DFT results

DFT-r2SCAN run on SrIn2P2 (R-3m) finished: formation energy = -0.78 eV/atom
r²SCANh run on Ba2OTe (I-42d, #122) finished: formation energy = -2.38 eV/atom
DFT-r2SCAN run on IrAs3 (Im-3) finished: formation energy = -0.49 eV/atom
DFT-r2SCAN run on Na3AgO (Pm-3m, #221) finished: formation energy = -0.72 eV/atom
DFT-r2SCAN run on PdCu2H2 (I4/mmm, #139) finished: formation energy = 0.07 eV/atom
rev-vdW-DF2 run on BiCdO2I (I4mm, #107) finished: formation energy = -1.06 eV/atom
r²SCAN+rVV10 run on YBi2O4Cl (P4/mmm, #123) finished: formation energy = -2.31 eV/atom
r²SCAN+rVV10 run on soda niter (sodium nitrate) finished: formation energy = -1.05 eV/atom [measured: formation enthalpy = -111.25 kcal/mol]